Calculated properties

When FeNi$_{5}$Zn$_{4}$ (P4/mmm) is calculated with r2SCAN, the average QTAIM atomic volume of Fe is 10.6 Å3, the average QTAIM atomic volume of Ni is 12.0 Å3 and the average QTAIM atomic volume of Zn is 11.2 Å3.